A Zn atom (with a share of the trapped electrons; neighbours O at 1.97 and 2.07 Å; H at 2.02 Å; nearest metal In at 2.75 Å; 1.91 Å from the defect) at an O vacancy holding one H (charge -1; as H on metal; the missing O was bonded to 1 Ga and 2 Zn; nearest metals Ga at 1.7 Å, Zn at 1.9 Å, Zn at 2.1 Å, Ga at 3.2 Å and Ga at 3.6 Å) in amorphous InGaZnO₄ was studied in r2SCAN ΔSCF (remark: not checked against measurements; a learned potential made the glass; it may ionize in a larger cell; metals trap two of the electrons, and in HSE06 such forms are almost never as stable as charge +1; without the cell's charged background, about 0.2 eV higher per unit of positive charge), where its Zn 2p chemical shift in binding energy, referenced to the average of all Zn sites in the defect-free film equals 0.17 eV.